crystal	symmetry	case	theory	remark	surface formation energy [J/m2]	experimental value
SiO₂	Pna2₁, #33	(100) surface, 5.1 Å thick film	GGA-PBEsol	-	0.71	SiO2 (phase not stated): mean surface energy 0.2577 J/m² (powder, filler surface in air, sum of dispersion and polar components, gravimetric wetting measurement)
InNi₂Sb	Pmn2₁, #31	(100) surface, 5.8 Å thick film	GGA-PBE	-	1.19	-
Cd₂SeTe	P4/nmm, #129	(100) surface, 8.3 Å thick film	WC	doubtful: it includes the strain energy of another functional's geometry	0.27	-
Al₂AsSb	R3m, #160	(112̄0) surface, 4.2 Å thick film	PBE+D3	doubtful: it includes the strain energy of another functional's geometry	0.64	-